When Cd2Al2Te5 (#44) is calculated with r2SCAN meta-GGA, the net magnetization is 0.00 μB/atom.

When Rb2LiInF6 (Fm-3m) is calculated with PBE0, the net magnetization is 0.00 μB/atom.

We ran r2SCAN+rVV10 on MnIr2Se4 (#227) and found that its net magnetization is 0.00 μB/atom.

When Zr4PtSi2 (#65) is calculated with r2SCAN meta-GGA, the net magnetization is 0.00 μB/atom.

When NaPrTe2 (#227) is calculated with r2SCAN meta-GGA (remark: 4f moments left out), the net magnetization is 0.00 μB/atom.

When Lu3GeN (#221) is calculated with DFT (PBE), the net magnetization is 0.00 μB/atom.

We ran r2SCAN+U on RaBaFeTeO6 (C2/m) and found that its net magnetization is 0.00 μB/atom.

When K2CaNiF6 (#225) is calculated with r2SCAN meta-GGA, the net magnetization is 0.00 μB/atom.

When delafossite copper indium oxide is calculated with r2SCAN meta-GGA, the net magnetization is 0.00 μB/atom.

When lithium monosilicide (#88) is calculated with r2SCAN meta-GGA, the net magnetization is 0.00 μB/atom.

We ran r2SCAN meta-GGA on BaPd (#62) and found that its net magnetization is 0.00 μB/atom.

We ran r2SCAN meta-GGA on Sc2AlO3N (#160) and found that its net magnetization is 0.00 μB/atom.

When Bi2OSe2 (#129) is calculated with vdW-DF-cx, the net magnetization is 0.00 μB/atom.

When KAg4F3 (P-3m1) is calculated with r2SCAN meta-GGA, the net magnetization is 0.00 μB/atom.

When Mn2C (P-3m1) is calculated with r2SCAN meta-GGA, the net magnetization is 1.70 μB/atom.

When Cs4SnF6 (Cm) is calculated with r2SCAN+rVV10, the net magnetization is 0.00 μB/atom.

When PbSnBr4 (#26) is calculated with r2SCAN+rVV10, the net magnetization is 0.00 μB/atom.

When potassium iron disulfide (#122) is calculated with DFT (PBE), the net magnetization is 0.00 μB/atom.

We ran r2SCAN+rVV10 on LuHgAsTe (#156) and found that its net magnetization is 0.00 μB/atom.

We ran DFT (PBE) on molybdenum diphosphide (#12) and found that its net magnetization is 0.00 μB/atom.

We ran r2SCAN+rVV10 on WO2Cl2 (Cc) and found that its net magnetization is 0.00 μB/atom.

When ordered K0.5Li0.5MgAs (#129) is calculated with r2SCAN+rVV10, the net magnetization is 0.00 μB/atom.

When HeCs2SiF6 (#225) is calculated with r2SCAN0, the net magnetization is 0.00 μB/atom.

We ran r2SCAN+rVV10 on Na2CaAs (#216) and found that its net magnetization is 0.00 μB/atom.

When PbBeO2 (#29) is calculated with r2SCAN+rVV10, the net magnetization is 0.00 μB/atom.

We ran r2SCAN+rVV10 on LuAgTe2 (#113) and found that its net magnetization is 0.00 μB/atom.

We ran r2SCAN meta-GGA on wolframite-type NaScW2O8 and found that its net magnetization is 0.00 μB/atom.

When Sr4Fe3CrO8 (P4/mmm) is calculated with r2SCAN meta-GGA, the net magnetization is 0.00 μB/atom.

When Ta2Os4BeSi (#123) is calculated with r2SCAN meta-GGA, the net magnetization is 0.00 μB/atom.

We ran r2SCAN meta-GGA on Cs2In3Br9 (P-3m1) and found that its net magnetization is 0.00 μB/atom.

When UNiAl (P-62m) is calculated with r2SCAN meta-GGA, the net magnetization is 0.00 μB/atom.

When Li2CeSe3 (#65) is calculated with r2SCAN+rVV10, the net magnetization is 0.00 μB/atom.